Calculated properties

PBEsol gives the (001) surface of orthorhombic Pt2SnBi intermetallic in Pmmn (d_slab = 14.8 Å) (remark: doubtful) a DOS within ~0.2 eV of EF of 0.455 states/eV per atom.
LDA gives the (110) surface of Ta5Pd in P4/mmm (4.6 Å film) a DOS within ~0.2 eV of EF of 1.242 states/eV per atom.
HSE06 predicts that the (010) surface of orthorhombic LaRh6In5 intermetallic in Cmmm (d_slab = 20.4 Å) has a DOS within ~0.2 eV of EF of 0.362 states/eV per atom.
r2SCAN gives the (11-20) surface of rhombohedral Ag2CuAl2 intermetallic in R3m (d_slab = 4.3 Å) (remark: doubtful) a DOS within ~0.2 eV of EF of 0.477 states/eV per atom.
TM predicts that the (010) surface of monoclinic La2PtSi2 (lanthanum platinum silicide) in C2/m (d_slab = 4.3 Å) has a DOS within ~0.2 eV of EF of 0.762 states/eV per atom.
r2SCAN gives the (001) surface of monoclinic Au3Ag6In2 intermetallic in C2/m (d_slab = 10.1 Å) (remark: doubtful) a DOS within ~0.2 eV of EF of 0.285 states/eV per atom.
r2SCAN predicts that the (111) surface of cubic Ag3ZnIn8 intermetallic in Pm-3m (d_slab = 3.8 Å) (remark: doubtful) has a DOS within ~0.2 eV of EF of 0.204 states/eV per atom.
PBEsol predicts that the (001) surface of monoclinic LaIn3Bi2 intermetallic in C2/c (d_slab = 4.6 Å) (remark: doubtful) has a DOS within ~0.2 eV of EF of 0.455 states/eV per atom.
TASK gives SmRh in Pm-3m a DOS within ~0.2 eV of EF of 3.586 states/eV per atom, an average band velocity magnitude at EF of 1.072 10⁵ m/s, a spin polarization near the Fermi level of 84.64 % and a maximum atom-resolved spin moment of 5.344 Bohr magnetons.
PBEsol predicts that Ir4Pt5 in I4/mmm has a DOS within ~0.2 eV of EF of 1.541 states/eV per atom.
r2SCAN+SOC predicts that ZrIn3 in I4/mmm has a DOS within ~0.2 eV of EF of 0.331 states/eV per atom and an average band velocity magnitude at EF of 6.827 10⁵ m/s.
HSE06 gives the (110) surface of tetragonal Ag3Cu2 intermetallic in P4mm (d_slab = 8.1 Å) (remark: doubtful) a DOS within ~0.2 eV of EF of 0.269 states/eV per atom.